Compound & Space group & System & Theory & Remark & Result & measured \\
\hline
CsPO3 & P21 & - & r2SCAN+rVV10 & - & magnetic moment 0.00 μB/atom & - \\
Cs3LiSn4 & Cmcm & - & r2SCAN & - & V/N 45.8 A^3/atom & - \\
InS & Pnnm & - & PBE & - & magnetic moment 0.00 μB/atom & - \\
Mn2MoF7 & C2/m & - & the learned potential PET-OMATPES, at its own relaxed structure and not DFT's & - & V (MLIP-relaxed) 15.55 A^3/atom; formation energy (MLIP relaxation, no DFT) -2.730 eV per atom; energy above hull after MLIP-only relaxation 63 meV per atom & - \\
Ba2GeSe4 & P21/m & - & HSE06 & - & theoretical bandgap 2.41 eV & - \\
AgCd2I7 & I212121 & - & PBE & - & mass per unit volume 1.29 g/cm^3; E_hull (compound itself excluded from the hull) 32 meV per atom; cohesion energy 1.72 eV per atom & - \\
Ca2Pd7Zn10 & R3m & - & r2SCAN & - & formation energy per atom -0.52 eV per atom & - \\
Be3B2O6 & Cm & - & r2SCAN & - & mass per unit volume 3.10 g/cm^3; cohesion energy 6.44 eV per atom & - \\
RbScO2 & R-3m & - & r2SCAN+U & - & theoretical lowest direct bandgap 1.74 eV & - \\
PbPtF6 & R-3m & - & r2SCAN & - & magnetic moment 0.00 μB/atom & - \\
CsTaN2 & I-42d & - & r2SCANh & - & formation energy per atom -1.13 eV per atom & - \\
Heusler Ru2TaAl & Fm-3m & - & PBE & - & V/N 14.8 A^3/atom & - \\
KBeF3 & Pbcm & - & HSE06 & - & theoretical bandgap 9.71 eV & - \\
Li7Sb2 & P-3m1 & - & PBE & - & formation energy per atom -0.54 eV per atom & - \\
BaHgCdAs2 & I-4m2 & - & r2SCAN+rVV10 & - & V/N 26.0 A^3/atom & - \\
Mn5FeIr2Ge & Pmn21 & - & r2SCAN & - & highest magnetic moment on any atom 3.57 μB; magnetization 0.00 T; abs((N_↑ − N_↓)/(N_↑ + N_↓)) at E_F 0.0 %; energy change from FM to the most stable non-FM ordering -207 meV per magnetic atom & - \\
FrCoFeO4 & F-43m & - & r2SCAN+U & - & mass per unit volume 4.65 g/cm^3; E_hull (compound itself excluded from the hull) 52 meV per atom & - \\
K2PdCl6 & P21/c & - & PBE & - & magnetic moment 0.00 μB/atom & - \\
Ca2Fe5O10 & C2/m & - & r2SCAN+U+rVV10 & the magnetic order is undecided & magnetic moment 0.00 μB/atom & - \\
Zr6PbBi & P-4m2 & - & r2SCAN & - & magnetic moment 0.13 μB/atom & - \\
FeBe4Al & F-43m & spin polarization neglected & r2SCAN & - & K_0 161 GPa & - \\
RuAsP & Pmn21 & - & r2SCAN & - & shear modulus of elasticity 134 GPa; Young's modulus 321 GPa & - \\
Sr2MgBr6 & R-3 & - & HSE06+D3 & - & theoretical lowest direct bandgap 5.33 eV; mass per unit volume 4.11 g/cm^3; E_hull (compound itself excluded from the hull) 59 meV per atom & - \\
IrAs3 & Im-3 & - & PBE & - & mass per unit volume 8.76 g/cm^3; E_hull (compound itself excluded from the hull) -68 meV per atom; cohesion energy 4.48 eV per atom; total density of states (TDOS) at E_F 0.00 per eV per atom & density 9.12 g/cm³ (skutterudite, 298 K, X-ray density) \\